Computed values

LAK on r²SCAN geometries predicts that an In atom (neighbours O at 2.09, 2.14, 2.14, 2.14 and 2.25 Å; nearest metal In at 2.92 Å; 4.5 Å from the defect) at an O vacancy (charge +1; the missing O was bonded to 3 In; nearest metals In at 1.9 Å, In at 2.1 Å, In at 2.7 Å, Zn at 3.0 Å and Zn at 3.3 Å) in amorphous ternary oxide containing indium and zinc in a mole ratio of 1 to 1 (remark: a learned potential made the glass; this form is never the stable one in HSE06) has a l = 0 component of the spin population in the atom's PAW augmentation sphere of -0.001 electrons, a p-projected spin density integrated over the atomic PAW sphere of -0.001 electrons and a local d spin magnetization in the PAW sphere of 0.000 electrons.